DFT results

DFT (r2SCAN) gives Bi_{Nb} in PbNbF6 (space group Fm-3m, #225) (sublattice concentration 1/4) a lattice parameter along the a axis of 8.864 angstrom and an average distance from the impurity site to the 6 nearest atoms of 2.266 angstrom.

DFT (PBEsol) gives a neutral S vacancy in CsBiSTe (space group R3m) (28-atom cell, from the pure elements) a formation enthalpy of 2.31 eV.

mBEEF gives In_{Ag}[0] (site 2 of 3) in AuAg5In2 (space group Pbam, #55) (periodic cell with 32 atoms) an electronic density of states near the Fermi level (within about 0.4 eV) of 0.283 states/eV per atom.

rVV10 predicts that W_{Mo}[0] (site 1 of 2) in WMoSe3Te (space group Pmm2, #25) (24-atom supercell, referenced to the pure elements) has a formation enthalpy of 0.39 eV.

PET-OMat-S (machine-learned potential) predicts that Zn2Cd3HgS4Se2 (space group P1) has a compression modulus of 53 GPa.

DFT (LDA) gives Va_{W}[0] (site 2 of 2) in NbW2S3Se3 (space group P3m1, #156) (36-atom supercell, referenced to the pure elements) (remark: doubtful: it includes the strain energy of another functional's geometry) a formation enthalpy of 5.16 eV.

BEEF-vdW predicts that a (10-10) film of CoAuSn4 (thickness ≈ 8 Å, indexed as {211} in the underlying cubic cell, In substituted for the outermost Sn) (remark: doubtful: a label or description may not fit the structure that was computed) has an electron work function of 4.41 eV.

r²SCAN+D3(BJ) gives a sheet of HfSnS2Te2 (space group P2/m, #10) (layer count 1) an electronic density of states near the Fermi level (within about 0.2 eV) of 0.132 states/eV per atom.

hybrid DFT (HSE06) predicts that Li_{Mo} in γ-MoC (sublattice concentration 1/18) has a ΔE_sub of 4.34 eV.

DFT (r2SCAN) predicts that ScGaAl2N4 (space group Pm) has a mean atomic volume of 11.6 A^3/atom.

r²SCAN+SOC predicts that In_{Zn}[0] in SrRhZnIn (space group R3m, #160) (32-atom supercell, referenced to the pure elements) (remark: doubtful: it includes the strain energy of another functional's geometry) has a formation enthalpy of -0.12 eV.

HISS predicts that DyAgSb2 (space group P4/nmm, #129) has a computed bandgap energy of 0.00 eV.

DFT (r2SCAN) gives ZrSnS4 (space group Imma, #74) a lattice parameter along the a axis of 7.341 angstrom, a unit cell dimension b of 7.382 angstrom, a c-axis lattice parameter of 10.59 angstrom, a calculated density of 3.915 g/cm³, an average nearest-neighbour interatomic distance of 2.563 angstrom and an average distance between Zr and its 6 nearest neighbours of 2.585 angstrom.

PET-OMat-S (machine-learned potential) gives Zn_{Au} (9-fold site) in BaAu3Si (space group I4mm, #107) (sublattice concentration 1/15) a ΔE_sub of 0.40 eV.

WC predicts that a (11-20) slab of PbAl2ZrO6 (space group P-3m1, #164) (6.9 Å slab) (remark: doubtful: it includes the strain energy of another functional's geometry) has an E_surf of 0.70 J/m2.

optB88-vdW gives Mg substituting for Zn (6-fold site) in ScZn2 (space group P63/mmc) (1 in 24) (remark: doubtful: it includes the strain energy of another functional's geometry) a ΔE_sub of 0.57 eV.

PET-OMat-S+D3(BJ) (machine-learned potential) predicts that a sheet of CuV2F12 (space group P-1, #2) (2L) has an energy of cleavage of 0.22 J/m2.

hybrid DFT (HSE06) predicts that Pd_{i}[0] in Y3PdZn3Si2 (space group P31m, #157) (periodic cell with 27 atoms) has an electronic density of states near the Fermi level (within about 0.4 eV) of 0.329 states/eV per atom.

MACE-MPA-0 (machine-learned potential) predicts that a (11-20) slab of PtPdNi2 (space group R-3m, #166) (4.0 Å slab) has an E_surf of 1.86 J/m2.

PBEsol+DMFT gives HfZrMoIr (space group F-43m, #216) a highest long-lived on-site d-electron moment in the paramagnetic (PM) phase of 0.203 Bohr magnetons, a largest instantaneous d-shell magnetic moment of 1.689 Bohr magnetons and a m*/m_band of 1.095.

DFT (LDA) predicts that a (1 0 0) slab of SnGe4 (space group I4_1/a, #88) (H-terminated 9.2 Å slab) has an electron affinity (EA) of 3.10 eV.

DFT (PBEsol) gives CaMg3 (space group P6_3/mmc, #194) a computed bandgap energy of 0.00 eV.

DD-r²SCANH predicts that Bi_{Te} (next to 2 Sb and 1 Y) in K2YSbTe4 (space group P2/m, #10) (sublattice concentration 1/16) has a computed widest gap in the density of states around EF of 1.315 eV, a total magnetization of the cell of 1 Bohr magnetons and a maximum site-projected spin moment of 0.141 Bohr magnetons.

PET-MAD-S 1.6 (machine-learned potential) predicts that Va_{Te}[0] (site 3 of 4) in Ge8S3SeTe4 (space group P1, #1) (32-atom supercell, referenced to the pure elements) (remark: doubtful: it relaxed to a cell whose proportions differ from the given one's by over 8%) has a formation enthalpy of 1.68 eV.